Q: What does vdW-DF-C09 give for tetragonal Al<sub>2</sub>CoPt (space group P4/mmm, tetragonal)?
A: The density of electronic states g(E) within roughly 0.2 eV on either side of the Fermi level is 0.415 states/eV per atom, the mean Fermi speed is 5.400 10⁵ m/s, the spin polarisation in the vicinity of the Fermi level is 7.09 % and the highest spin magnetic moment among all atomic sites is 0.681 Bohr magnetons.

Q: What does r²SCAN give for tetragonal Si<sub>3</sub>Sn (space group P-4m2, tetragonal) (with the lattice vectors of GeSi<sub>3</sub>)?
A: The B<sub>0</sub> is 128 GPa.